| crystal | space group | system | method | remark | result |
|---|---|---|---|---|---|
| isolated Ru adatom on a 1T-SnS2 monolayer | - | - | rev-vdW-DF2 | the same calculation in r2SCAN+rVV10 missed its lab check on metal adatoms; functionals disagree on its spin | adsorption energy from the free atom (negative if bound) -5.659 eV |
| initially clean NiSi(010) (Pnma setting, b the shortest axis) after adsorption of 3.5 Cl/nm² | - | reaction 1/2 Cl2(g) → Cl(surface), 1.13 nm² surface cell | RPBE//r2SCAN+rVV10 | not checked against measurements; the starting surface has a lower form | mean reaction energy (from zero up to this coverage) -1.93 eV; mean reaction energy (from 0.9 per nm² up to this coverage) -1.88 eV |
| CH3NHCCH adsorbate on the Al/Co-terminated CoAl(110) facet | - | - | rev-vdW-DF2 | this method missed its lab check on binding energies | harmonic free energy of adsorption at 10 Pa (200 °C) -1.93 eV; harmonic free energy of adsorption at 10 Pa (300 °C) -1.65 eV; harmonic free energy of adsorption at 10 Pa (400 °C) -1.37 eV |
| gas-phase reaction C6H5NH2 + Si(OH)(OSiH3)3 → H2O + Si(OSiH3)3(NHC6H5) | - | second reactant: a molecular model of a lone silanol; surface modeled: silica | PW6B95-D3(BJ)//ωB97X-D3(BJ) | not checked against measurements | reaction enthalpy at 298 K 31.8 kJ/mol |
| hydroxylated α-Al2O3(0001), with 15.3 bridging OH per nm² | - | surface O atom (bonded to H and 2 Al, and to Ga of the adsorbate; donating 2 H bonds to O; 0.1 Å above the adsorbate-free surface's top heavy atom) beside the adsorbed product of the step O-H* + GaMe3 → O-GaMe2* + CH4, coverage 0.73 per nm² | r2SCAN ΔSCF on r2SCAN+rVV10 geometries | its lab check passed, but had no case like this; the product may have lower forms | core-level O 1s binding energy (from the vacuum level of the adsorbate-free surface, calibrated to one measured line) 536.00 eV; core-level O 1s binding-energy shift (relative to the substrate's own line) 1.76 eV; initial-state part of the O 1s shift (relative to the substrate's own line) 1.40 eV; final-state (screening) part of the O 1s shift (relative to the substrate's own line) 0.36 eV |
| amorphous SiO2 with 4.1 OH/nm² | - | reaction Ru(chd)(CO)3 → Ru(chd)(CO)2* + CO (Ru(chd)(CO)3 = tricarbonyl(1,3-cyclohexadiene)ruthenium) at a full inhibitor layer of trimethoxy(propyl)silane (bound by Si(nPr)(OMe)3 + H* → SiC5H13O2* + CH4O; 2.8 per nm²), less one molecule per cell,, 1.45 nm² supercell | ωB97M-V//r2SCAN+rVV10 | not checked against measurements; one patch of a glass that a learned potential made; the slab has a lower form | reaction energy (from the separated reactants to the adsorbed products) 0.47 eV |
| gaseous Zn(NMe2)2 | - | name: bis(dimethylamido)zinc | r2SCAN-D4//ωB97X-D3(BJ) | not checked against measurements | vertical ionization energy 7.06 eV; adiabatic ionization energy 6.76 eV |
| Zr5AgSb3 | P6_3/mcm, hexagonal | DFT-r2SCAN optimised crystal structure | HSE06 + Boltzmann transport with a constant mean free path | the same calculation in r2SCAN missed its lab check; so anisotropic that a polycrystal's value can lie far from the mean | apparent carrier density from the size of the mean Hall coefficient at 295 K 0.563 ×10²² cm⁻³; Hall mobility at 295 K per nm of mean free path 4.12 cm²/(V s) |
| cubic Sc2O3 | Ia-3 | B on O's site | DFT-HSE06 | an unsure finite-size correction; a charge may not be stable | zero phonon line (hole capture at charge +4) 2.96 eV; relaxation energy (hole capture at charge +4) 1.11 eV; mean phonon energy (hole capture at charge +4) 59 meV; lower bound on the Huang Rhys factor (hole capture at charge +4) 18.8; classical barrier to nonradiative capture (hole capture at charge +4) 0.76 eV; emission peak if radiative (hole capture at charge +4) 1.84 eV |
| the asymmetric 40.5° grain boundary (5 -14 3)/(-5 -13 6) (Σ23) in L12 Al3Sc | - | - | DFT-r2SCAN | not checked against measurements | grain boundary energy 1.17 J/m² |
| aluminum phosphide (AlP) | F-43m, cubic | hexagonal stacking band of 4 layers on (111), for the two interfaces together | DFT-r2SCAN | not checked against measurements | fault energy 48.2 mJ/m²; fault energy before relaxation 49.7 mJ/m² |
| aqueous cleavage of the Sn-O bond of Sn(OH)3-OGa(OH)2(H2O) (a cluster model of an oxide of In, Ga, Zn or Sn, such as IGZO or ITO) by F⁻ | - | 3 additional explicit water molecules, 1 M etchant, pathway in which the metal first binds the incoming group | r2SCAN-D4/SMD//B3LYP-D4 | this method missed its lab check; the change with temperature is unreliable; the metal has fewer neighbors than in many solids, so may react far more easily than its film; the metal may hold too few waters; ωB97M-V's barriers on metals are below measured ones; forms with a further bridge, which can be much lower, were left out | log10 of the Eyring rate per bond in s⁻¹ (80 °C, 1 mol/L of etchant) 5.8 |
| gaseous SiHCl2I⁻ | - | doublet, anion of: dichloroiodosilane | ωB97X-D3(BJ) | - | zero-point energy 0.319 eV; lowest harmonic wavenumber 75 cm-1; highest harmonic wavenumber 2183 cm-1 |
| gaseous Si(CH2Ph)F3⁻ | - | doublet, anion of: (benzyl)trifluorosilane | ωB97X-D3(BJ) | the ion is at best metastable | Si-C distance (center to ligand) 2.015 Å; shortest Si-F distance (center to ligand) 1.652 Å; longest Si-F distance (center to ligand) 1.682 Å; smallest C-Si-F angle 92 degrees; largest C-Si-F angle 168 degrees; smallest F-Si-F angle 94 degrees |
| Zn adatom on a free-standing 1H-MoSe2 monolayer with a V_Se2 column vacancy (top and bottom Se of the same column missing) | - | at the relaxed adatom position | r2SCAN+rVV10 | this method missed its lab check | distance from the sheet's mid-plane 1.89 Å |
| amorphous SiBCN (hydrogen content 8 at.%, cell composition Si28B24N54C8H10) | - | one H2O molecule | transition-state theory on r2SCAN on r2SCAN+rVV10 geometries | not checked against measurements; the glass is a bond-switching model; may hold only below about 10^-3 Pa; for the intact gas, which may also react with the glass; may be too low, as a cell with no path isn't counted; uncertain by an order of magnitude or more; a real film may be far more permeable; in some cells what the saddle joins is unconfirmed, or the barrier is only a lower bound for its path, or a lower path may be missing, or the gas only turns or shifts at the saddle | log10 of the permeability in mol/(m s Pa) (dilute gas, 25 °C, median over 4 cells) -24.9 |
| reaction Ir(Me-amd)(CO)* → Ir(CO)* + Me-amd* on Al/Ir-terminated IrAl(110) | - | Me-amd: N,N'-dimethylacetamidinate | r2SCAN+rVV10//rev-vdW-DF2 | the same calculation in rev-vdW-DF2 missed its lab check | activation barrier from the adsorbed reactant 0.55 eV |
| tantalum (Ta) | P4_2/mnm, tetragonal | point defect Co_Ta, lowest-energy inequivalent site | PBEsol on r2SCAN geometries | - | magnetic moment of Co 0.0 μB |
| 3C-silicon carbide | - | point defect Rh_Si, ground-state configuration in each charge state | DD-r2SCAN | not checked against measurements | isotropic principal value of the elastic dipole (positive if it expands the crystal) (charge +1, Fermi level at the valence band top) 6.2 eV |
| bare TiN(100) | - | MoO2Cl2 adsorbed on a full inhibitor layer of CF3COOH (bound by CF3COOH → C2O2F3* + ½ H2; 5.6 per nm²), less one molecule per cell,, 1.78 nm² cell | r2SCAN+rVV10 | not checked against measurements | molecular adsorption energy (negative if bound) -2.10 eV |
| Pca2₁ Hf0.5Zr0.5O2 with 6.25% Mn on cation sites, compensated by vacancies on 3.12% of O sites | - | mechanically free, single Hf15Zr15Mn2O62 SQS, monodomain, long axis as 1, polarization as 3, sign of P taken from the fluorite reference | DFT-r2SCAN | not checked against measurements | elastic constant C44 78 GPa; elastic constant C55 73 GPa; elastic constant C66 107 GPa |
| Rh | Fm-3m | interstitial Br, most stable site, Br next to 6 Rh, Br taken from Br2 gas | RPBE on rescaled r2SCAN geometries | not checked against measurements; the small cell strains the interstitial, raising its energy | solution energy (without zero-point energy) 6.83 eV; solution energy (with zero-point energy from r2SCAN) 6.87 eV |
| aluminum (111) surface, bare before adsorption, with 10.9 × 10¹⁴ N atoms/cm² adsorbed | - | removal of one surface atom as Al(g), 0.83 nm² surface cell | RPBE//r2SCAN+rVV10 | not checked against measurements; a rebuilt layer, which a real surface needn't reach; an upper bound | removal energy (at the easiest site found, with any ligands taken from the surface) 4.10 eV |
| amorphous In-Ga-Zn-O (In:Ga:Zn = 5:1:3) | - | O atom (bonded to 2 In and 1 Zn; 2.97 Å from the defect) at interstitial H (charge -1; as a hydroxyl; nearest metals Zn at 2.4 Å, In at 2.6 Å, Zn at 2.6 Å, In at 2.7 Å and Zn at 2.9 Å) | HSE06 on r2SCAN geometries | such values missed their lab check; a learned potential made the glass; it may ionize in a larger cell; metals trap two of the electrons, and in HSE06 such forms are almost never as stable as charge +1; includes a lasting rearrangement of the glass | quadrupole coupling C_Q of ¹⁷O 5.08 MHz |
| the gas-phase dissociative ionization e⁻ + PdF3 → PdF2⁺ + F + 2 e⁻ | - | - | B2GP-PLYP-D3(BJ)//ωB97X-D3(BJ) | not checked against measurements; a ground state's spin is unsure | thermochemical threshold energy at 0 K 13.27 eV |
| gaseous InCl(NEt2) | - | name: chloro(diethylamido)indium | PBE0-D3(BJ)//ωB97X-D3(BJ) | not checked against measurements | vertical ionization energy 8.15 eV; vertical electron affinity 1.36 eV; adiabatic electron affinity 2.34 eV; anion vertical detachment energy 2.86 eV |
| gas-phase reaction Si(tBu)F3 → SiF3 + tBu | - | - | a collision-limit estimate on PBE0-D3(BJ) | not checked against measurements | log10 of an upper bound on the high-pressure rate constant in s⁻¹ (200 °C) -19.3; log10 of an upper bound on the high-pressure rate constant in s⁻¹ (300 °C) -12.4; log10 of an upper bound on the high-pressure rate constant in s⁻¹ (400 °C) -7.6 |
| titanium disilicide (TiSi2) | Fddd, orthorhombic | point defect Fe_Si, a shortest, b intermediate, c longest | RPBE | not checked against measurements | formation energy relative to that of Fe's most stable site (extreme Ti-rich limit, where a native defect costs no energy) 0.00 eV; formation energy relative to that of Fe's most stable site (extreme Si-rich limit, where a native defect costs no energy) 4.09 eV; formation energy relative to that of Fe's most stable site (chemical potentials midway between their two extremes) 1.57 eV |
| gaseous CF4 | - | - | PBE0-D3(BJ) | - | C-F distance 1.32 Å |
| an isolated pair of neutral Ni and Ag atoms | - | lowest electronic state found, head-on collision, by centre-of-mass energy | scalar-relativistic Hartree-Fock | not checked against measurements | distance of closest approach (at 1 eV) 2.154 Å; distance of closest approach (at 3 eV) 1.923 Å; distance of closest approach (at 10 eV) 1.639 Å; distance of closest approach (at 30 eV) 1.371 Å; distance of closest approach (at 100 eV) 1.082 Å; distance of closest approach (at 300 eV) 0.833 Å |
| bare (100) face of MgO | - | surface Mg atom (bonded to 5 O, and to O of the adsorbate; level with the adsorbate-free surface's top heavy atom; one of 3 alike) beside intact adsorbed W(CO)6, 0.71 nm⁻² coverage | HSE06 ΔSCF on r2SCAN+rVV10 geometries | its lab check passed, but had no case like this | core-level Mg 2p3/2 binding-energy shift (relative to the substrate's own line) 0.66 eV |
| reaction of 1 mol of MoCl5 gas with 5/2 mol of Al(CH3)3 gas yielding 1 mol of solid Mo, 5/2 mol of Al(CH3)2Cl gas and 5/2 mol of CH3Cl gas | - | - | r2SCAN+rVV10//rev-vdW-DF2 | this method missed its lab check, putting depositions too far uphill | electronic reaction energy -1.76 eV; reaction free energy with each gas at 1 bar (200 °C) -2.52 eV; reaction free energy with each gas at 1 bar (300 °C) -2.68 eV; reaction free energy with each gas at 1 bar (400 °C) -2.84 eV |